DFT results

* Zr<sub>2</sub>CS MAX phase, +3% biaxial strain in the (10-10) plane, other dimensions held: PBEsol λ 0.150, conduction-electron mean free path at 300 K 18.96 nm
* Ca<sub>3</sub>InO (space group Pm-3m, No. 221), at 6 GPa: PBEsol λ 0.401, conduction-electron mean free path at 300 K 4.587 nm
* Y6Al2N (space group Fm-3m): PBEsol (remark: doubtful: two programs disagree under PBEsol) λ 0.387
* TaPtCu4 (space group F-43m): r²SCAN λ 0.615, conduction-electron mean free path at 300 K 2.596 nm